Computed values

Task: estimate the r2SCAN result for the (10-10) surface of C14 TiZn2 in P63/mmc (4.3 Å film).
Answer: computed VBM–CBM gap 0.00 eV

Task: estimate the LDA result for MgPb4S4Se (100) in Imm2 (slab thickness = 6.1 Å).
Answer: WF 4.25 eV

Q: What does r2SCAN give for Rh on the Al site (4-fold site) in rhombohedral Al4C3 in R-3m (1-in-28 replacement)?
A: The substitutional energy is 4.03 eV.

Q: What does BEEF-vdW give for SnReS3Se in C2/m?
A: The cell volume per atom is 23.3 Å3/atom.

Task: estimate the HSE06 result for Zn substituting for Al in a sheet of AlCl3 (1 in 8).
Answer: computed largest gap near EF 6.308 eV, computed ε(lowest unoccupied) − ε(highest occupied) 0.163 eV, total spin moment ms of the cell 1 μ_B and maximum spin magnetic moment on a single atom 0.183 μ_B

Q: What does rMS-RPBEl give for Cr6RuPd in Pm-3?
A: The D(E) averaged from about 0.4 eV below to about 0.4 eV above EF is 1.253 states/eV per atom.

Q: What does HSE06 give for La2YScO6 in P2_1/c?
A: The computed VBM–CBM gap is 6.15 eV.

Q: What does r2SCAN give for Au8Al (100) in C2/m (slab thickness = 8.8 Å)?
A: The surface energy γ is 1.07 J/m².

Task: estimate the HSEsol result for La3TiAl2O9 in Cmmm.
Answer: maximum spin magnetic moment on a single atom 0.618 μ_B

Task: estimate the PBEsol result for Ti2TaGe (110) in P4/mmm (slab thickness = 7.0 Å).
Answer: computed VBM–CBM gap 0.00 eV

Q: What does PBEsol give for CdHg4ZnS6 in Cm?
A: The unit cell dimension a is 7.071 angstrom, the unit cell dimension b is 12.25 angstrom and the lattice constant c is 7.076 angstrom.

Task: estimate the PBEsol result for Ag on the Na site (5-fold site) in Na2MnP2O7 in P-1 (1-in-8 replacement).
Answer: total spin moment ms of the cell 20 μ_B and maximum spin magnetic moment on a single atom 4.311 μ_B